Simulation summary

formula & symmetry & case & functional & result \\
\hline
CuSe₂Br & P2₁/c, monoclinic & - & r2SCAN+rVV10 & Br EFG Vzz -14.06 10²¹ V/m²; ηQ(Br) 0.79; bromine-79 nuclear quadrupole resonance (NQR) frequency 57.6 MHz; CQ(⁷⁹Br) 104.9 MHz \\
GaTeBr3Cl4 & P3 & element: Br & r2SCAN+D4 with spin-orbit coupling & Br EFG Vzz 64.76 10²¹ V/m²; ηQ(Br) 0.05; CQ(⁷⁹Br) 483.4 MHz; bromine-79 nuclear quadrupole resonance (NQR) frequency 241.8 MHz \\
POBr₃ & R3m, rhombohedral & - & r2SCAN+rVV10 & Br EFG Vzz 67.01 10²¹ V/m²; ηQ(Br) 0.08; bromine-79 nuclear quadrupole resonance (NQR) frequency 250.4 MHz; CQ(⁷⁹Br) 500.2 MHz \\